Compound & Symmetry & Method & Cell volume per atom [Å^3/atom] \\
\hline
tetragonal Be$_{9}$Al$_{2}$As$_{8}$ & P$\bar{4}$ & r2SCAN meta-GGA & 16 \\
hexagonal BiCrO$_{4}$ & P6$_{2}$22 & r²SCAN+U & 17 \\